First-principles data

We ran r²SCAN+rVV10 on Ca(OH)I (Pnma) and found that its E_form is -2.02 eV per atom.

We ran VASP (RPBE) on Pt3Cu/Re(0001) (ε = −0.5%, T = 180 °C) and found that its minimum energy change for swapping with a second-layer atom is 0.78 eV, its M-CO stretch of top-site CO is 446 1/cm and its wavenumber of the C–O stretching vibration of CO adsorbed atop is 2059 1/cm.